{"compound": "c-boron nitride", "system": "Cr_B, total magnetic moment 2 μB for q = +1 and 3 μB for q = 0", "method": "DD-r2SCAN", "transition level above valence band (+1/0) [eV]": 3.07, "transition level below conduction band (+1/0) [eV]": 3.61}
{"compound": "three-pulse thermal ALD process for CoSi2 with Co(CH2CHCH2)(CO)3 first, Si2Cl6 second and H2 third on Si-terminated CoSi2(111)", "system": "doses: 10 Pa for 2 s then 100 Pa for 10 s then 100 Pa for 10 s, with 5 s purges", "method": "a mean-field microkinetic model on r2SCAN+rVV10//rev-vdW-DF2 (worse than guessing on published processes)", "remark": "this model missed its lab check; growth from the precursor alone may be false; the model has no sink for the precursor's carbon, so any that stays limits growth; unlimited, CVD-like growth from an endless supply of gas, off the film's composition, with solid C favoured", "net Co growth per cycle (300 °C) [atoms/nm²]": 4.2, "net Co growth per cycle (400 °C) [atoms/nm²]": 11}
{"compound": "acid hydrolysis of the Si-O bond in the Si(CH2CH2CF3)(CH3)2-OSiH3 cluster model of a silylated oxide or low-k film by H3O⁺ in aqueous solution", "system": "3 extra explicit H2O, [etchant] = 1 M, associative pathway", "method": "ωB97M-V/SMD//B3LYP-D4", "remark": "this method missed its lab check; probably too high, as the hydronium must stay beside the bond", "Gibbs energy of the reactant complex relative to the separated reactants (25 °C) [kJ/mol]": 40.8, "Gibbs energy of the first transition state relative to the separated reactants (Si-O forms and H transfer, 25 °C) [kJ/mol]": 97.6, "Gibbs energy of the intermediate relative to the separated reactants (adduct, 25 °C) [kJ/mol]": 95.9, "Gibbs energy of the product complex relative to the separated reactants (25 °C) [kJ/mol]": 53.5}
{"compound": "Co substituting for one Ru atom at a depth of 0.7 Å in Ru(10-10)", "method": "rev-vdW-DF2", "remark": "this method missed its lab check on pure metals; its moment differs between functionals, so its structure may too", "substitution energy (Co taken from ferromagnetic solid Co, Ru returned to solid Ru) [eV]": 0.15}
{"compound": "m-phase ZrO2 (P21/c) containing yttrium at 6.25% and tungsten at 3.12% of all cations", "system": "stress-free, Zr29Y2WO64 SQS supercell, one configuration", "method": "DFT (r2SCAN)", "remark": "not checked against measurements", "energy relative to the polar Pca21 phase [meV per formula unit]": -42.2}
{"compound": "4H-SiC", "space_group": "P63mc", "system": "Mg on Si's site next to P on Si's site, in its lowest form at each charge", "method": "hybrid DFT (HSE06)", "remark": "not checked against measurements", "transition level above the valence band top at a hydrostatic volume change of -1.5% (+1/0) [eV]": 0.345, "transition level above the valence band top at a hydrostatic volume change of +1.5% (+1/0) [eV]": 0.345, "transition level above the valence band top at -2% biaxial strain in the (001) plane (+1/0) [eV]": 0.259, "transition level above the valence band top at +2% biaxial strain in the (001) plane (+1/0) [eV]": 0.325, "transition level above the valence band top at -1% strain under uniaxial stress along [100] in the most favourable orientation (+1/0) [eV]": 0.268, "transition level above the valence band top at +1% strain under uniaxial stress along [100] in the most favourable orientation (+1/0) [eV]": 0.317}
{"compound": "titanium (Ti)", "space_group": "P63/mmc, No. 194", "system": "unsupported nanowire of diameter 0.78 nm with its axis along [10-10], made, 14-atom repeat unit", "method": "RPBE on rescaled r2SCAN geometries", "remark": "this method missed its lab check on elements' work functions; partly reconstructed from the ideal cut", "work function [eV]": 3.51}
{"compound": "thermal Ni(CH2CHCH2)2–SiCl4–H2 ALD of NiSi onto a NiSi(010) slab terminated by both Ni and Si (axes b < a < c)", "system": "doses: 10 Pa for 2 s then 100 Pa for 10 s then 100 Pa for 10 s, with 5 s purges", "method": "a mean-field microkinetic model on RPBE//rev-vdW-DF2 (worse than guessing on published processes)", "remark": "this model missed its lab check; growth from the precursor alone may be false; the precursor already loosens a ligand as it lands; the model has no sink for the precursor's carbon, so any that stays limits growth; saturation is unsure, as dense layers rebuild the surface; self-limited growth, off the film's composition, with solid C favoured; the precursor alone deposits more if its residues can form a compound", "net Ni growth per cycle (200 °C) [atoms/nm²]": 2.9, "net Si growth per cycle (200 °C) [atoms/nm²]": 0.00}
{"compound": "diamond-cubic Ge", "space_group": "Fd-3m", "system": "interstitial H, at the measured lattice, charge 0, spin 1/2, about D3d symmetry, nucleus: Ge with 4 Ge at 2.43 to 2.45 Å, 5.92 Å from the atom with the most spin, mean of 6 alike", "method": "r2SCAN on HSE06 geometries", "remark": "this charge is never the stable one; probably depends on the cell's size", "net spin on the atom (in its Voronoi cell) [electrons]": 0.012}
{"compound": "beta-gallium oxide", "system": "C_O–S_O pair, charge +1, spin 1/2, on the O site with 3 Ga at a mean 1.91 Å and the O site with 3 Ga at a mean 1.91 Å, about C1 symmetry, nucleus: Ga with 3 O at 1.82 to 1.88 Å and 1 C at 1.94 Å, 1.94 Å from the atom with the most spin", "method": "DD-PBE0 on HSE06 geometries", "remark": "this charge is never the stable one; the isotropic part lacks core polarization", "isotropic ⁶⁹Ga hyperfine coupling a [MHz]": -47.8, "axial ⁶⁹Ga hyperfine coupling b (A∥ = a + 2b) [MHz]": 7.15}
{"compound": "amorphous Ga-Zn-O with Ga:Zn = 1:1", "system": "Ga atom (neighbours O at 1.85, 1.88, 1.92 and 2.19 Å; H at 1.61 Å; nearest metal Ga at 2.86 Å; 1.61 Å from the defect) at an O vacancy holding two H (charge 0; as two H on metals; the missing O was bonded to 2 Ga and 1 Zn; nearest metals Ga at 1.8 Å, Ga at 1.9 Å, Zn at 2.4 Å, Zn at 2.6 Å and Ga at 3.4 Å)", "method": "HSE06 ΔSCF on r2SCAN geometries", "remark": "not checked against measurements; a learned potential made the glass; includes a lasting rearrangement of the glass", "core-level Ga 2p binding-energy shift (relative to its element's mean in the defect-free film) [eV]": 0.02}
{"compound": "monoclinic hafnium oxide", "space_group": "P21/c, No. 14", "system": "Sc_Hf–Sc_Hf pair, charge -1, spin 1/2, about C1 symmetry, nucleus: O with 2 Sc at 2.14 to 2.17 Å and 1 Hf at 2.21 Å, with the most spin", "method": "DD-PBE0 on HSE06 geometries", "remark": "this charge is never the stable one", "isotropic ¹⁷O hyperfine coupling a [MHz]": -40.8, "axial ¹⁷O hyperfine coupling b (A∥ = a + 2b) [MHz]": -124, "quadrupole coupling eQVzz/h of ¹⁷O [MHz]": -15.0, "net spin on the atom (in its Voronoi cell) [electrons]": 0.847}
{"compound": "amorphous SiO2 surface with OH at an areal density of 4.1 nm⁻²", "system": "C atom (in a molecule with no bond to the surface; bonded to H, 2 C and Ru; one of 4 alike) of intact adsorbed tricarbonyl(1,3-cyclohexadiene)ruthenium, coverage = 0.69/nm2", "method": "HSE06 ΔSCF on r2SCAN+rVV10 geometries", "remark": "not checked against measurements; one small patch, and a learned potential made the glass; the surface is metastable, as it has a lower form", "core-level C 1s binding-energy shift (relative to C bonded to H, 2 C and Ru in gaseous Ru(chd)(CO)3, a mean over 4 such atoms) [eV]": -0.76}
{"compound": "GaN(10-10), with one F on each top Ga and one H on each top N", "system": "surface F atom (bonded to Ga, and to Hf of the adsorbate; 0.2 Å above the adsorbate-free surface's top heavy atom; one of 2 alike) beside reacted Hf(NMe2)4 (turned into C8H25HfN4 (with H from the slab, on F)), coverage = 1.01/nm2", "method": "HSE06 ΔSCF on r2SCAN+rVV10 geometries", "remark": "its lab check passed, but had no case like this; other products may be lower", "core-level F 1s binding energy (from the vacuum level of the adsorbate-free surface, calibrated to one measured line) [eV]": 691.87}
{"compound": "low-density amorphous InGaZnO4 (5.53 g/cm³)", "system": "O atom (bonded to 1 In, 1 Ga and 1 Zn; 2.93 Å from the defect) at an O vacancy with one H 3.2 Å away (charge -1; as H on metal; the missing O was bonded to 3 In and 1 Ga; the metals nearest to the vacant site are Zn at 1.4 Å, In at 1.8 Å, In at 2.3 Å, Ga at 3.0 Å and Ga at 3.5 Å)", "method": "DFT (r2SCAN)", "remark": "such values missed their lab check; a learned potential made the glass; metals trap two of the electrons, and in HSE06 such forms are almost never as stable as charge +1; includes a lasting rearrangement of the glass", "quadrupole coupling C_Q of ¹⁷O [MHz]": 4.53, "field-gradient asymmetry η": 0.50}
{"compound": "gaseous InO", "system": "name: indium monoxide", "method": "binary-encounter-Bethe (BEB) theory on G0W0 levels//ωB97X-D3(BJ)", "remark": "not checked against measurements", "total electron-impact ionization cross section at 70 eV [Å²]": 6.08, "total electron-impact ionization cross section at 100 eV [Å²]": 6.10, "total electron-impact ionization cross section at 200 eV [Å²]": 5.22, "total electron-impact ionization cross section at 500 eV [Å²]": 3.32, "total electron-impact ionization cross section at 1000 eV [Å²]": 2.09}
{"compound": "gaseous YEt2(NH2)", "system": "name: amidodiethylyttrium", "method": "ωB97X-D3(BJ)", "Hirshfeld charge on the Y atom [e]": 0.74, "Hirshfeld charge on each ethyl ligand [e]": -0.22, "Hirshfeld charge on the amido ligand [e]": -0.29}
{"compound": "aluminum nitride (AlN)", "system": "B_Al–Mg_Al pair, charge 0, spin 1/2, about Cs symmetry, nucleus: N with 3 Al at 1.89 to 1.90 Å, with the most spin", "method": "PBEsol on HSE06 geometries", "isotropic ¹⁴N hyperfine coupling a [MHz]": 18.6, "axial ¹⁴N hyperfine coupling b (A∥ = a + 2b) [MHz]": 31.8, "quadrupole coupling eQVzz/h of ¹⁴N [MHz]": 4.98, "net spin on the atom (in its Voronoi cell) [electrons]": 0.704}
{"compound": "gallium arsenide (GaAs)", "system": "Ti_Ga, charge -1, spin 1, about Td symmetry, nucleus: Ti with 4 As at 2.54 Å, part of the defect and with the most spin", "method": "r2SCAN on HSE06 geometries", "remark": "not checked against measurements", "quadrupole coupling eQVzz/h of ⁴⁷Ti [MHz]": 0.00}
{"compound": "a-Si3N4 surface (4.3 NH2 nm⁻², 4.3 NH nm⁻²)", "system": "band of the bend of NH bonded to Hf and Si (one mode per cell) at the reacting site after the step N-H* + Hf(NMe2)4 → N-Hf(NMe2)3* + HNMe2, supercell cross-section 1.2 nm²", "method": "rev-vdW-DF2", "remark": "such values missed their lab check in r2SCAN+rVV10; one small patch, and a learned potential made the glass; the product may have lower forms", "harmonic wavenumber [cm-1]": 1038}
{"compound": "oxidation of the Ge–Si bond in SiGe (modeled by the cluster Ge(OH)3-SiH3) by H2O2 combined with HCl in aqueous solution", "system": "3 extra waters included explicitly, relative to the preassociated etchant at 1 M, multistep oxidation path", "method": "ωB97M-V/SMD//B3LYP-D4", "remark": "this method missed its lab check", "electronic energy of the product complex relative to the separated reactants [kJ/mol]": -502.9}
{"compound": "dititanium nitride (Ti2N)", "space_group": "P42/mnm, No. 136", "system": "Cd impurity, Δμ_i ≤ 0 and vacancy E_f ≥ 0 as the only bounds on the rich limits, no limits from other compounds", "method": "optB86b-vdW on r2SCAN geometries", "remark": "not checked against measurements", "equilibrium activation energy of diffusion as an interstitial, from its most stable site (Ti-rich) [eV]": 2.18, "equilibrium activation energy of diffusion as an interstitial, from its most stable site (N-rich) [eV]": 4.36}
{"compound": "reaction Co(acac)3* → Co(CH3C(O)CHC(CH2)O)(acac)2* + H* on Co/Si-terminated CoSi(100) precovered with 2.6 CH3 per nm²", "system": "1.56 nm² cell, acac: acetylacetonate", "method": "RPBE//rev-vdW-DF2", "remark": "the reactant is unbound in this method, so this means little", "activation barrier from the adsorbed reactant [eV]": 1.00}
{"compound": "clean TiN(100) surface", "system": "surface Ti atom (bonded to 5 N, and to S of the adsorbate; level with the adsorbate-free surface's top heavy atom) beside intact adsorbed COS, coverage = 0.86/nm2", "method": "r2SCAN ΔSCF on r2SCAN+rVV10 geometries", "remark": "its lab check passed, but had no case like this", "core-level Ti 2p3/2 binding-energy shift (relative to the substrate's own line) [eV]": 0.12, "initial-state part of the Ti 2p3/2 shift (relative to the substrate's own line) [eV]": 0.21, "final-state (screening) part of the Ti 2p3/2 shift (relative to the substrate's own line) [eV]": -0.09}